First-principles data

[r²SCAN+rVV10] 180° domain wall on the (100) plane in tetragonal Pb0.833Ca0.167TiO3, one random arrangement of 180 sites: average bond length of Pb in the domain interior = 2.653 angstrom, average bond length of Ca in the domain interior = 2.531 angstrom, average bond length of Ti in the domain interior = 1.923 angstrom, mean bond length of Pb at the wall = 2.825 angstrom, mean bond length of Ca at the wall = 2.590 angstrom, mean bond length of Ti at the wall = 1.923 angstrom
[ωB97X-D3(BJ)] gaseous AsCl⁺, doublet, cation of: arsenic monochloride: E_ZPE = 0.034 eV, vibrational wavenumber in the harmonic approximation = 553 cm⁻¹
[r²SCAN] H at the coincidence interface of Mo(110) with Ti-terminated TiN(111), one solute atom per 0.98 nm², matched at 14:13 surface cells, rotated by 0.8°, TiN strained by 0.2% and -2.7% (remark: this method missed its lab check; an idealized interface, with no sites tried inside the TiN): change in ideal work of separation per segregant atom, Rice-Wang thermodynamic model, segregant on the Mo fracture surface (negative if embrittling) = -0.34 eV, change in work of separation per unit area (solute on the Mo fracture surface) = -0.06 J/m2
[GGA-PBEsol] polar o-phase HfO2 with Ce replacing 12.5% of the cations plane by plane, in adjacent cation planes normal to its a axis, stress-free, Hf28Ce4O64 cell, single domain, axis 1 the long one and 3 along the polarization as counted from fluorite (remark: not checked against measurements): stiffness matrix element C11 = 359 GPa, stiffness matrix element C22 = 375 GPa, stiffness matrix element C33 = 357 GPa, stiffness matrix element C23 = 127 GPa, stiffness matrix element C13 = 116 GPa, stiffness matrix element C12 = 151 GPa
[transition-state theory on HSE06-D3(BJ)//r²SCAN+rVV10] amorphous SiO2 film surface with an areal OH density of 4.1/nm², reaction Ru(tmm)(CO)3 → Ru(tmm)(CO)2* + CO (Ru(tmm)(CO)3 = tricarbonyl(trimethylenemethane)ruthenium) at a full inhibitor layer of (dimethylamino)trimethylsilane (bound by SiMe3(NMe2) + H* → SiC3H9* + C2H7N; 2.8 per nm²), 1.45 nm² cell, gas at 10 Pa (remark: not checked against measurements; from a constrained structure, not a true saddle; one patch of a glass that a learned potential made; the final products' energy is unknown; the slab has a lower form; with estimated vibrations): log10 of the site-normalised net rate (s⁻¹) at 150 °C, parallel reactions not considered = -36.6, log10 of the site-normalised net rate (s⁻¹) at 250 °C, parallel reactions not considered = -29.9, log10 of the site-normalised net rate (s⁻¹) at 350 °C, parallel reactions not considered = -25.4
[B2GP-PLYP-D3(BJ)//ωB97X-D3(BJ)] I atom elimination from InBrI upon gas-phase electron capture to leave the InBr⁻ anion (remark: not checked against measurements): thermochemical threshold at 0 K = 0.40 eV
[harmonic transition-state theory on RPBE//rev-vdW-DF2] reaction Ti(CH3CH(CH3)O)* → Ti(CH3C(CH3)O)* + H* on N/Ti-terminated TiN(100) (remark: the barrier may be too low, as DFT didn't follow the whole path): log10(k_f/s⁻¹) at 200 °C = 5.6, log10(k_f/s⁻¹) at 300 °C = 6.9, log10(k_f/s⁻¹) at 400 °C = 7.8, log10 of the site-normalized backward rate constant in s⁻¹ at unit coverages, 300 °C = 13.0
[r²SCAN ΔSCF] amorphous In-Ga oxide (In:Ga = 1:1), In atom (with a share of the trapped electrons; neighbours O at 2.06, 2.12, 2.12 and 2.42 Å; nearest metal In at 3.03 Å; 1.76 Å from the defect) at an O vacancy (charge 0; the missing O was bonded to 3 In; nearest metals In at 1.8 Å, In at 2.0 Å, In at 2.0 Å, Ga at 3.2 Å and In at 3.6 Å) (remark: not checked against measurements; a learned potential made the glass): XPS chemical shift ΔE_b of the In 3d level relative to its mean in the defect-free film = -0.30 eV
[HSE06 (partly with r²SCAN force constants) + T-matrix and Boltzmann transport] zinc-blende Ge0.5Si0.5 (No. 216), Li in an interstitial position, ordered model, charge +1, no free-carrier scattering, 1e20 defects/cm³, 300 K, relaxation-time approximation (remark: the same calculation in r2SCAN missed its lab check on dopants that give free carriers; the real, disordered material conducts heat much less well): phonon frequency at 50% cumulative lattice thermal conductivity = 1.9 THz, MFP below which phonons contribute 50% of the lattice thermal conductivity = 1000 nm
[r²SCAN] indium(III) phosphide (No. 216), under a constant hydrostatic tension of 2 GPa, in tension along [100], other stresses relaxed, stress and strain counted from the hydrostatic state: strain enthalpy at 30% tensile strain = 457.5 meV per atom, strain enthalpy at 32.5% tensile strain = 525.2 meV per atom, strain enthalpy at 35% tensile strain = 593.5 meV per atom, strain enthalpy at 37.5% tensile strain = 661.4 meV per atom, strain enthalpy at 40% tensile strain = 727.6 meV per atom
[HSE] interstitial H near the interface of SiO2 on Si0.5Ge0.5(001) strained to Si, 2.1 Å into the Si0.5Ge0.5 from interface 1, bonded to 2 Si at charge +1, bonded to 1 Si at charge -1 (remark: one site in one model; includes a wider rearrangement of the stack; its depth differs with its charge; this method missed its lab check): effective U for charge state 0 = -0.45 eV
[B2GP-PLYP-D3(BJ)//ωB97X-D3(BJ)] gas-phase dissociative ionization e⁻ + Ru(acac)3 → Ru(acac)2 + acac⁺ (rearranged) + 2 e⁻, acac: acetylacetonato (remark: not checked against measurements): thermochemical threshold at 0 K = 11.64 eV
[GGA-PBEsol] alpha-titanium, migration of the W(Ti)–V(Ti) pair, path: the lowest for long-range travel within one plane: E_m = 0.51 eV
[ωB97M-V//r²SCAN+rVV10] mono-H-terminated Si(111), one H per top-layer Si, etch step (*Si)2SiF2 + HF(g) + NH3(g) → (*Si)SiF3 + *SiH + NH3(g) (HF breaking the Si-Si back bond, with NH3 as the proton's relay; once the site has reacted with 1 HF), 1.15 nm² cell (remark: r2SCAN+rVV10 missed its lab check on barriers): activation barrier from an intermediate = 0.76 eV, relative energy of the transition state, with the separated reactants as zero = -0.15 eV, E_TS − E_products(ads) = 1.40 eV, overall activation barrier including product desorption (maximum energy increase from any state to a subsequent one) = 0.76 eV
[harmonic transition-state theory on RPBE//rev-vdW-DF2] CH3C(C)CHC(C)CH3* → CH3C(C)CH* + CH3CC* on Ru(0001) precovered with 9.8 O atoms/nm², 1.02 nm² cell (remark: the barrier may be too high, as the path starts above the reactants' lowest state): log10(k_f/s⁻¹) at 200 °C = -18.8, log10(k_f/s⁻¹) at 300 °C = -13.3, log10(k_f/s⁻¹) at 400 °C = -9.5, log10 of the site-normalized backward rate constant in s⁻¹ at unit coverages, 300 °C = -0.7
[LAK on r²SCAN geometries] low-density amorphous InGaZnO4 (5.24 g/cm³), Ga atom (neighbours O at 1.82, 1.84 and 1.87 Å; nearest metal Zn at 2.89 Å; 1.75 Å from the defect) with the most spin in its sphere at an O vacancy holding one H (charge 0; as H on metal; the missing O was bonded to 1 Ga and 2 Zn; nearest metals Ga at 1.7 Å, Zn at 1.8 Å, Zn at 1.8 Å, In at 3.1 Å and Zn at 3.5 Å) (remark: not checked against measurements; a learned potential made the glass; it may ionize in a larger cell; the isotropic part lacks core polarization; this form is never the stable one in HSE06): a_iso for ⁶⁹Ga = 1129 MHz, ⁶⁹Ga principal hyperfine coupling (smallest in magnitude) = 1073 MHz, principal ⁶⁹Ga hyperfine coupling constant of intermediate magnitude = 1073 MHz, principal ⁶⁹Ga hyperfine coupling constant of largest magnitude = 1240 MHz
[GGA-PBEsol] wz-GaN:Mg,Ti with 16.7% Mg and 16.7% Ti as percentages of all cation sites, stress-free, one quasi-random Ga32Mg8Ti8N48 cell (remark: not checked against measurements): static dielectric tensor component ε_11 = ε_22 at constant strain (3 ∥ c) = 11.51, ε_zz (static, z ∥ c) at constant strain = 13.41
[HSE] 3C-silicon carbide, Pb atom occupying a C lattice site, with the pure elements as reservoirs (remark: not checked against measurements): ΔH_f (E_F = E_VBM + E_g/2) = 9.53 eV, stable charge state q at midgap E_F = 0.00 e, formation energy E_f of the defect with charge +3 for a Fermi level at the top of the valence band = 7.41 eV, formation energy E_f of the defect with charge +2 for a Fermi level at the top of the valence band = 7.77 eV, formation energy E_f of the defect with charge +1 for a Fermi level at the top of the valence band = 8.43 eV, formation energy E_f of the defect with charge 0 for a Fermi level at the top of the valence band = 9.53 eV
[PBEsol on r²SCAN+rVV10 geometries] Sc_Al–O_N pair at the 180° (11-20) domain wall in wurtzite AlN, the armchair inversion boundary, charge +1, defect at (0.333, 0.667, 0) and (0.333, 0.667, -0.5) of the non-polar parent's cell, one defect per 107 Å² of wall, wall moving held flat (remark: not checked against measurements; uncorrected for its images' field, which can attract the wall): activation energy for the domain wall to step through the defect (easier direction) = 1.521 eV, domain-wall step barrier through the defect, harder direction = 1.666 eV, overall energy barrier for the domain wall to pass the defect, easier direction = 2.000 eV, largest overall uphill energy for the domain wall to get past the defect, harder of the two directions = 2.234 eV
[ωB97X-D3(BJ)] gas-phase oxidative addition WCp2 + CH3OH → WH(CH3O)Cp2: activation entropy ΔS‡ at 298 K and 1 bar for the singlet pathway from isolated reactants = -190.8 J/(mol K), zero-point energy correction to the activation enthalpy from separated reactants (singlet pathway) = -0.5 kJ/mol
[r²SCAN] aluminum oxide (No. 167), corundum-type structure, in tension along [10-11], other stresses relaxed (remark: this method missed its lab check): ideal strength in tension (first peak of the true stress vs. strain curve) = 31.8 GPa, ideal strength to Young's modulus ratio = 0.075
[rev-vdW-DF2] W_2/GaN(10-10) (clean surface), unreacted with the surface (remark: the same calculation in r2SCAN+rVV10 missed its lab check; rests on an intact structure that is metastable against reacting with the surface): energy of the heaped or upright form less the flat-lying form = 2.38 eV
[optB88-vdW//rev-vdW-DF2] the reaction WOF4(g) + 5 SiH2I2(g) → WSi2(s) + 2 SiF2(g) + SiO(g) + 10 HI(g) (remark: this method missed its lab check, putting depositions too far uphill): electronic energy of reaction = 7.25 eV, free energy change of the reaction at 200 °C, 1 bar of each gas = 2.38 eV, free energy change of the reaction at 300 °C, 1 bar of each gas = 1.48 eV, free energy change of the reaction at 400 °C, 1 bar of each gas = 0.58 eV
[ωB97M-V//ωB97X-D3(BJ)] the gas-phase dissociative electron attachment e⁻ + MoEtCl4 → MoCl4 + C2H5⁻ (remark: not checked against measurements): thermochemical threshold at 0 K = 1.12 eV
[HSE06-D3(BJ) on r²SCAN+rVV10 geometries] one Cl2 molecule on free-standing monolayer h-BN with a ten-atom hole (two fused rings) whose 8 rim atoms each carry one H, the relaxed defect's two sides differ, and one is called the upper (remark: r2SCAN+rVV10 missed its lab check on the few such cases measured; bonds of the sheet break open; the molecule pulls one of the sheet's atoms from its place; HCl comes free of the sheet; one such state, which may not be the lowest): energy relative to the free gas (dissociated) = -2.59 eV
[r²SCAN] polar o-Hf0.5Zr0.5O2 with 12.5% of the cations replaced by Ti, (111) film at 0% biaxial strain, one quasi-random Hf14Zr14Ti4O64 cell, single domain, axis 1 the long one and 3 along the polarization as counted from fluorite (remark: not checked against measurements): e33 = -2.27 C m⁻², e31 = -4.12 C m⁻², e32 = -2.69 C m⁻², e15 = -0.63 C m⁻², e24 = 0.61 C m⁻²
[RPBE on rescaled r²SCAN geometries] iridium (No. 225), S in an interstitial position, most stable site, S next to 6 Ir, S taken from H2S with release of H2 (remark: not checked against measurements; the small cell strains the interstitial, raising its energy): energy of solution ΔE_sol (ZPE not included) = 5.10 eV, solution energy E_sol with r²SCAN ZPE = 5.06 eV
[r²SCAN+rVV10] initially bare rutile TiO2(110), after adsorbing 0.9 HBr per nm², reaction HBr(g) → HBr(surface, split or whole), 1.15 nm² cell (remark: not checked against measurements; sensitive to the slab's thickness): mean energy of reaction for building up this coverage from zero = -1.60 eV
[r²SCAN+rVV10] wurtzite GaN with Zn on 8.33% of the cation sites and Hf on 8.33% of the cation sites, (0001) film at -2% biaxial strain, one quasi-random Ga40Zn4Hf4N48 cell: mean Born effective charge of N, ⊥ c = -2.65 e, Z*_33(N), mean, with axis 3 along c = -2.84 e
[r²SCAN-D4//ωB97X-D3(BJ)] gaseous Ga(CH2Ph)Cl2, name: (benzyl)dichlorogallium (remark: not checked against measurements): adiabatic ionization energy = 8.23 eV, adiabatic electron affinity = 1.53 eV, E(neutral) − E(anion) at the anion's equilibrium geometry = 2.60 eV
[ωB97M-V//ωB97X-D3(BJ)] the gas-phase dissociation YCl3(SMe2) → YCl2(SMe2) + Cl (remark: not checked against measurements): 0 K bond dissociation energy = 5.78 eV
[harmonic transition-state theory on rev-vdW-DF2] loss of one F atom from adsorbed Al(CH3)3F to the Rh(111) surface, leaving Al(CH3)3* and F* (remark: this method missed its lab check on barriers; only an estimate, as no saddle converged): log10 of the site-normalized backward rate constant in s⁻¹ at unit coverages, 300 °C = 11.5